First-principles data

When a (100)-oriented surface of CrP₂ (chromium phosphide) [C2/m, #12] (thickness t = 14.1 Å) is calculated with HSE03, the mean density of states in a window of roughly ±0.2 eV centred on E_F is 0.230 states/eV per atom.
When the Sc-Pd compound Sc₃Pd₂ [P4/mbm, #127] is calculated with DFT (PBEsol), the mean density of states in a window of roughly ±0.2 eV centred on E_F is 1.058 states/eV per atom.
We ran DFT (PBEsol) on a (100)-oriented surface of V₈N (vanadium nitride) [P4₂/mnm, #136] (thickness t = 8.6 Å) and found that its mean density of states in a window of roughly ±0.2 eV centred on E_F is 1.097 states/eV per atom.
When a (010)-oriented surface of Ta-W-Mo compound TaWMo₂ [Imm2, #44] (thickness t = 6.7 Å) is calculated with r2SCAN+SOC, the mean density of states in a window of roughly ±0.2 eV centred on E_F is 0.928 states/eV per atom.
We ran HSEsol on a (001)-oriented surface of Zr₂Ti₂C₃ (zirconium titanium carbide) [C2/m, #12] (thickness t = 10.5 Å) and found that its mean density of states in a window of roughly ±0.2 eV centred on E_F is 0.536 states/eV per atom.
When the Y-Au-Cu-In compound YAuCuIn [F4̄3m, #216] is calculated with r2SCAN+SOC, the mean density of states in a window of roughly ±0.2 eV centred on E_F is 0.356 states/eV per atom and the Fermi-surface average of v_F is 7.215 10⁵ m/s.
When a (112̄0)-oriented surface of CoCuO₃ (cobalt copper oxide) [R3̄, #148] (thickness t = 9.7 Å) is calculated with DFT (PBEsol) (remark: doubtful), the mean density of states in a window of roughly ±0.2 eV centred on E_F is 0.755 states/eV per atom, the degree of spin polarisation around E_F is -15.62 % and the largest local spin magnetic moment μ_spin is 0.795 μB.
When a (100)-oriented surface of Co-Ni-Cu compound CoNi₄Cu₅ [C2/m, #12] (thickness t = 18.6 Å) is calculated with DFT (PBEsol), the mean density of states in a window of roughly ±0.2 eV centred on E_F is 1.034 states/eV per atom, the degree of spin polarisation around E_F is -62.00 % and the largest local spin magnetic moment μ_spin is 1.723 μB.
When the Sc-Rh-Co-In compound ScRhCoIn [F4̄3m, #216] is calculated with r2SCAN-L, the mean density of states in a window of roughly ±0.2 eV centred on E_F is 0.308 states/eV per atom and the Fermi-surface average of v_F is 3.487 10⁵ m/s.
When a (100)-oriented surface of YRh₃P (yttrium rhodium phosphide) [I4mm, #107] (thickness t = 7.9 Å) is calculated with SG4, the mean density of states in a window of roughly ±0.2 eV centred on E_F is 0.586 states/eV per atom.
We ran OFR2 on Sc2VC2 [C2/c] and found that its mean density of states in a window of roughly ±0.2 eV centred on E_F is 0.518 states/eV per atom.
We ran DFT (PBEsol) on NaCl-type RuH(001) surface (thickness t = 11.9 Å) and found that its mean density of states in a window of roughly ±0.2 eV centred on E_F is 0.614 states/eV per atom.